compound & symmetry & system & method & remark & result \\
\hline
ordered Ge$_{0.5}$Si$_{0.5}$O$_2$ & P6$_3$, hexagonal & at 3 GPa & DFT (r2SCAN) & - & directionally averaged hole effective mass (harmonic mean) 2.041 m0 \\
LiFeP$_2$O$_7$ & P2$_1$, monoclinic & -1% strain applied along the [001] axis & DFT (PBE) & not the ground state & magnetic moment 0.45 μB per atom \\
CdPbTe$_2$ & P4/mmm, tetragonal & at 4 GPa & DFT (r2SCAN) & - & electronic density of states near the Fermi level (within about 0.2 eV) 0.166 states/eV per atom; mean Fermi velocity ⟨v$_F$⟩ 5.726 10⁵ m/s \\
Li2LaCd & Fm-3m & - & RPBE+D3 & - & cell volume per atom 24.2 A^3/atom \\
PbAl$_2$ZrO$_6$ & R32, rhombohedral & at 4.5 GPa & HSE06@PBE & - & computed direct gap E$_g$,dir 4.169 eV \\
RuO$_4$ & C2/c, monoclinic & -0.8% strain applied along the [001] axis & r²SCAN+D3(BJ) & - & cell volume per atom 14.5 A^3/atom \\
SrAuBi & P63/mmc & - & DFT (PBEsol) & doubtful: it includes the strain energy of another functional's geometry & formation energy from the elements -0.74 eV atom⁻¹ \\
ordered GaTe$_{0.5}$Se$_{0.5}$ & Cm, monoclinic & strained +1.5% in shear between [100] and [010] & PBE+D3(BJ) & - & ⟨d$_{NN}$⟩ 2.532 Å; minimum first-shell distance around Te 2.673 Å; longest Te–X distance (X = first-shell neighbor) 2.714 Å \\
AuAlZr$_2$O$_6$ & Pmm2, orthorhombic & - & DFT (PBEsol) & - & cell volume per atom 13.9 A^3/atom \\
SnGeCO & P3m1, trigonal & - & PBE+D3(BJ) & - & formation energy from the elements -0.13 eV atom⁻¹ \\
MgCd5Se3Te3 & P3m1 & - & PET-OMat-S (machine-learned potential) & without LO-TO splitting & maximum zone-center phonon frequency (no LO-TO splitting) 245 cm-1 \\
Sc2AlY3N6 & P2/m & - & hybrid DFT (HSE06) & - & computed E$_{gap}$ 1.17 eV \\
TiSi2O6 & C2 & +2% uniaxial strain along [010] & DFT (r2SCAN) & - & directionally averaged hole effective mass (harmonic mean) 2.785 m0; elastic strain energy 0.551 meV atom⁻¹; uniaxial stress σ (positive in tension) 1.109 GPa \\
Sb3InS3Se3 & R3m & - & PBE+D3(BJ) & - & computed direct gap E$_g$,dir 0.192 eV \\
MgHfO3 & Pnma & - & MACE-MPA-0 (machine-learned potential) & - & Hill shear modulus 93.66 GPa; isotropic Young's modulus in the Voigt–Reuss–Hill (VRH) scheme 237.5 GPa; Poisson's ratio (Voigt–Reuss–Hill average) 0.268; isotropic aggregate V$_P$ 6.384 km/s; aggregate shear-wave velocity V$_S$ 3.595 km/s; θ$_D$^el 527.6 K \\
HfTiN & Pmn2$_1$, orthorhombic & - & PET-OMat-S (machine-learned potential) & - & formation energy from the elements -1.30 eV atom⁻¹ \\